formula	symmetry	functional	result
Ac4IrBr5	Immm	r2SCAN+rVV10	reflectance (450 nm) 19 %; reflectance (550 nm) 17 %; reflectance (633 nm) 21 %; reflectance (650 nm) 20 %
TiMnCoPt	F-43m	r2SCAN	colour CIELAB (L*) 80; colour CIELAB (a*) -1; colour CIELAB (b*) 1; colour CIELAB (C*) 2
PrMn2Ge2	I4/mmm	r2SCAN	mean Bader charge (Pr) 1.52 e; mean Bader charge (Mn) 0.43 e; mean Bader charge (Ge) -1.19 e
C12H8FeMoN2O4	P21/m	r2SCAN+rVV10	energy above hull 173 meV/atom; cohesive energy 5.50 eV/atom; density 2.30 g/cm³